DFT results

PW6B95-D3(BJ)//ωB97X-D3(BJ) gives gas-phase ligand exchange between SiH3N(CH3)2 and Al(C2H5)3 to give SiH2(CH2CH3)(N(CH3)2) and AlH(C2H5)2 (remark: not checked against measurements) a H(TS) − H(separated reactants) at 298 K on the singlet (S = 0) surface of 29.6 kJ mol⁻¹.
transition-state theory on r²SCAN+rVV10 gives the reaction HfCp(NMe2)3 → Hf(C5H5)(NMe2)2* + NMe2* (HfCp(NMe2)3 = (cyclopentadienyl)tris(dimethylamido)hafnium) at a full inhibitor layer of bis(dimethylamino)dimethylsilane (bound by SiMe2(NMe2)2 → SiC4H12N* + C2H6N*; 1.3 per nm²) on clean W(110) (1.48 nm² slab cell, gas phase at 10 Pa) (remark: not checked against measurements; an unconfirmed saddle; the inhibitors move aside, over an unknown barrier; the product can fall back, so it assumes a further step that takes 1 s; with estimated vibrations) a common logarithm of the net per-site reaction rate in s⁻¹ at 150 °C, competition from other reactions ignored of -32.5, a common logarithm of the net per-site reaction rate in s⁻¹ at 250 °C, competition from other reactions ignored of -30.1 and a common logarithm of the net per-site reaction rate in s⁻¹ at 350 °C, competition from other reactions ignored of -28.4.
DFT-HSE06 predicts that the P_Si defect in tetragonal ZrSiO4 (zirconium silicate) (I41/amd, #141) (most stable configuration of each charge state) (remark: not checked against measurements) has a Fermi level above EV at which the stable charge state changes between +1 and -1, for a hydrostatic volume change of -1.5% of 5.731 eV, a Fermi level above EV at which the stable charge state changes between +1 and -1, for a hydrostatic volume change of +1.5% of 5.587 eV, a (+1/-1) charge transition level above the VBM at -2% biaxial strain in the (001) plane of 5.677 eV, a (+1/-1) charge transition level above the VBM at +2% biaxial strain in the (001) plane of 5.633 eV, a defect level E(+1/-1) − Ev in the most stable orientation, uniaxially stressed along [100] to -1% strain of 5.661 eV and a defect level E(+1/-1) − Ev in the most stable orientation, uniaxially stressed along [100] to +1% strain of 5.656 eV.
one-shot HSE06 on r²SCAN+rVV10 orbitals and geometries gives an unsupported (001) nanosheet comprising 6 cationic layers of t-ZrO2 (P42/nmc) (clean (1×2) slab, indexed to a 3.6 Å × 3.6 Å × 5.2 Å cell) (remark: not checked against measurements; the k-mesh can miss a band edge) an ionisation energy I (mean of top and bottom faces) of 8.37 eV, an Eea averaged over the two sides of 3.24 eV and a theoretical E_gap (counting any surface states) of 5.13 eV.